Calculated properties

When O-site Br in indium gallium zinc oxide [R3m, #160] (ordered cell, site: O (nearest neighbors 1 Ga, 3 Zn), charge state: +1, defect conc.: 1e20 cm^-3, carrier scattering excluded, directional avg.) is calculated with HSE06 (partly with r2SCAN force constants) + T-matrix and Boltzmann transport (remark: the same calculation in r2SCAN missed its lab check on dopants that give free carriers; the defect's scattering is probably a little low; the real, disordered material conducts heat much less well), the lattice thermal conductivity κL at 300 K including only the force-constant perturbation of the defect is 20.5 W/mK.